a-InGaZnO₄ model prepared by cooling at 270 K/ps, O atom (bonded to 1 In, 2 Ga and 1 Zn; 3.00 Å from the defect) at interstitial H (charge -1; as H on metal; nearest metals Ga at 1.6 Å, Zn at 3.0 Å, In at 3.0 Å, Zn at 3.1 Å and Ga at 3.2 Å) / r2SCAN (remark: not checked against measurements; a learned potential made the glass; usually not the lowest form at this charge; includes a lasting rearrangement of the glass; without the cell's charged background, about 0.2 eV higher per unit of positive charge; with the core hole its sign may differ) / initial-state O 1s core-level binding energy shift relative to the O average in the defect-free film: 0.55 eV / O 1s binding energy shift without final-state effects, relative to the same atom in the absence of the defect: 0.03 eV
gaseous Ni(MeCp)2, name: bis(methylcyclopentadienyl)nickel / ωB97M-V//ωB97X-D3(BJ) / change in cation energy upon geometry optimization from the neutral structure: -0.39 eV
hydroxylated alpha-Al₂O₃ (0001) carrying 15.3 × 10¹⁴ bridging OH/cm², band of the O-H stretch of OH bonded to two Al (the lower in wavenumber of 2 such; one mode per cell) at the reacting site before the step O-H* + SiH2Cl2 → O-SiH2Cl* + HCl, cell area 1.4 nm² / PBEsol (remark: not checked against measurements; rough, from few k-points) / IIR per cell (in-plane, x + y): 27 km/mol
the gas-phase dissociative ionization e⁻ + MoFCl5 → MoFCl4 + Cl⁺ + 2 e⁻ / r2SCAN-D4//ωB97X-D3(BJ) (remark: not checked against measurements) / minimum energy thermochemically required for the reaction at 0 K: 14.78 eV